Calculated properties

Ni substituting for Si at the metastable form of the coincidence interface of Si-terminated NiSi2(111) with N-terminated TiN(111), antisite on an Si site, 2.8 Å from the interface, 0.88 nm²/antisite, 7:12 matched surface cells, rotated 10.9°, TiN strained by -2.8%/-2.8% | r2SCAN meta-GGA (remark: not checked against measurements; an idealized interface, with no sites tried inside the TiN; the clean interface may be only metastable) | segregation energy from a substitutional site in bulk NiSi2 (negative if bound): 1.59 eV
Sb substituting for Si at the metastable form of the coincidence interface of Si-terminated NiSi2(111) with O-terminated α-quartz SiO2(0001), solute on the most compressed Si site, one per 0.88 nm², 7:4 cell match, 19.1° rotation, SiO2 strain 2.4% and 2.4% | r2SCAN meta-GGA (remark: not checked against measurements; an idealized interface, with no sites tried inside the SiO2; the partner has distorted; the clean interface may be only metastable; the solute relaxes over 1 Å off that site) | segregation energy from a substitutional site in bulk NiSi2 (negative if bound): 0.15 eV
Ni substituted for Si at the Σ3 (111)[1-10] STGB in cubic fluorite-type NiSi2, antisite atoms at a planar density of 1 per 0.88 nm² | r2SCAN meta-GGA (remark: not checked against measurements) | segregation energy from a substitutional site in bulk NiSi2 (negative if bound) (most stable site): 1.56 eV